Simulation summary

Task: estimate the HSE06, with the vacuum from r2SCAN+rVV10 result for the (100) surface of Y(TeO3)F (P21/m).
Answer: ionisation energy by HSE06 7.49 eV and electron affinity by HSE06 3.06 eV